{"formula": "Sr₂IrGe", "sg": "Amm2", "case": "neutral interstitial iridium (Irᵢ), vs. pure elements, 32 atoms/cell", "xc": "HSE06", "remark": "doubtful: it includes the strain energy of another functional's geometry", "energy of formation [eV]": 1.5}
{"formula": "Y₂LuAlO₆", "sg": "R-3", "case": "neutral oxygen vacancy (V_O), vs. pure elements, 30 atoms/cell", "xc": "SevenNet-l3i5 (machine-learned potential)", "energy of formation [eV]": 7.0}
{"formula": "CoAg₃C₆N₆", "sg": "P-31m", "case": "neutral nitrogen-on-carbon antisite (N_C), vs. pure elements, 32 atoms/cell", "xc": "r2SCAN+rVV10", "remark": "doubtful: it includes the strain energy of another functional's geometry", "energy of formation [eV]": 0.4}
{"formula": "Ga₇PAs₆", "sg": "Cm", "case": "neutral gallium vacancy (V_Ga) (site 4 of 7), vs. pure elements, 42 atoms/cell", "xc": "BLYP", "remark": "doubtful: it includes the strain energy of another functional's geometry", "energy of formation [eV]": 2.3}
{"formula": "CdSn₃O₄", "sg": "P2₁/m", "case": "neutral oxygen vacancy (V_O) (site 4 of 4), vs. pure elements, 32 atoms/cell", "xc": "r2SCAN+rVV10", "energy of formation [eV]": 4.2}
{"formula": "Rb₂AuCl", "sg": "R-3m", "case": "neutral lithium at an interstitial site (Liᵢ), vs. pure elements, 28 atoms/cell", "xc": "r2SCAN+D4", "remark": "doubtful", "energy of formation [eV]": 0.3}
{"formula": "ordered W₀.₅Mo₀.₅RhCo₂", "sg": "Amm2", "case": "neutral tungsten vacancy (V_W), vs. pure elements, 32 atoms/cell", "xc": "SevenNet-l3i5 (machine-learned potential)", "energy of formation [eV]": 1.9}
{"formula": "Hf4Sb2AsP", "sg": "P-3m1", "case": "neutral As interstitial, 32-atom cell, from the pure elements", "xc": "PET-OMat-S (machine-learned potential)", "energy of formation [eV]": 3.0}
{"formula": "Hf3TiSe8", "case": "neutral Se vacancy (site 4 of 4) in a sheet, 36-atom cell, from the pure elements", "xc": "PBEsol", "energy of formation [eV]": 2.5}
{"formula": "Mg3In", "sg": "P63/mmc", "case": "neutral In-on-Mg antisite, 24-atom cell, In-rich", "xc": "SevenNet-0 (machine-learned potential)", "energy of formation [eV]": -0.1}
{"formula": "HfTi₂Zn₃", "sg": "P4/mmm", "case": "neutral zinc-on-titanium antisite (Zn_Ti), vs. pure elements, 24 atoms/cell", "xc": "PET-OMat-S (machine-learned potential)", "energy of formation [eV]": 0.4}
{"formula": "BeZnSeTe", "sg": "Pmm2", "case": "neutral Te interstitial, 32-atom cell, from the pure elements", "xc": "LDA", "remark": "doubtful: it includes the strain energy of another functional's geometry", "energy of formation [eV]": 2.1}
{"formula": "LaTiSb2", "sg": "P4/nmm", "case": "neutral Ti-on-La antisite, 32-atom cell, from the pure elements", "xc": "HSE06", "remark": "doubtful: it includes the strain energy of another functional's geometry", "energy of formation [eV]": 3.7}
{"formula": "Ta₂NbCN₂", "sg": "Cm", "case": "neutral tantalum vacancy (V_Ta) (site 3 of 4), vs. pure elements, 36 atoms/cell", "xc": "r2SCAN+SOC", "remark": "doubtful: it includes the strain energy of another functional's geometry", "energy of formation [eV]": 3.9}
{"formula": "USb2O6", "sg": "C2/m", "case": "neutral O vacancy (next to 1 Sb), 36-atom cell, from the pure elements", "xc": "HSE06+D3(BJ)", "remark": "doubtful: it includes the strain energy of another functional's geometry", "energy of formation [eV]": 4.0}
{"formula": "Sr₂CaPd₃Sb₄", "sg": "P-4m2", "case": "neutral antimony vacancy (V_Sb) (site 2 of 3), vs. pure elements, 30 atoms/cell", "xc": "r²SCAN", "energy of formation [eV]": 0.9}